Compound & Space group & Case & Functional & Work function [eV] \\
\hline
Mg₂CoRh₅B₂ & No. 127 & (210) facet, terminated by Mg over Rh (out of CoRh₃) and Mg & r²SCAN & 4.38 \\
MoPt₂Si₃ & No. 26 & (120) facet, terminated by Si over Mo & r²SCAN & 4.68 \\
LaCo₂B₂ & No. 139 & (001) facet, terminated by half a plane of La over B & r²SCAN & 1.94 \\
Nb₄NiSi & No. 124 & (100) facet, terminated by half a plane of Ni over Nb & r²SCAN & 4.09 \\